{"compound": "CaSr₃S₄", "space_group": "P4/mmm", "method": "GW (G0W0 from PBEsol)", "computed band gap [eV]": 3.94}
{"compound": "LaCo₂Al", "space_group": "R3̄m", "method": "PET-OMat-S (machine-learned potential)", "formation energy [eV/atom]": -0.30}
{"compound": "V₃Cu₂", "space_group": "I4/mmm", "method": "HISS", "density of states within about 0.2 eV of the Fermi level [states/eV per atom]": 0.482}
{"compound": "Ti₄SiGe₃", "space_group": "Cm", "method": "PET-MAD-S 1.6 (machine-learned potential)", "shear modulus (Hill average) [GPa]": 70.46, "Young's modulus (Hill average) [GPa]": 178.1, "highest zone-centre vibration of the computed cell [cm⁻¹]": 361.2, "energy of mixing from TiSi and TiGe in the Cmcm structure [meV/atom]": 10.12, "Poisson's ratio (Hill average)": 0.264, "longitudinal speed of sound in a polycrystal [km/s]": 6.169}
{"compound": "EuLa₂Ga₃", "space_group": "P4/mmm", "method": "HSE06", "transverse speed of sound in a polycrystal [km/s]": 2.138, "elastic Debye temperature [K]": 234.5}
{"compound": "Cs4Pt2S2TeSe", "space_group": "Cm", "method": "r²SCAN", "computed band gap [eV]": 1.30}
{"compound": "CdS (cadmium monosulfide)", "space_group": "R3m", "system": "+1.5% (0001) biaxial strain", "method": "MACE-MPA-0 (machine-learned potential)", "lowest optical phonon at the zone centre (negative if imaginary) [cm⁻¹]": 28.18}
{"compound": "LaAuSn", "space_group": "P63mc", "system": "-2% biaxial strain in the (0001) plane", "method": "HSE06", "volume [Å³/atom]": 25.8}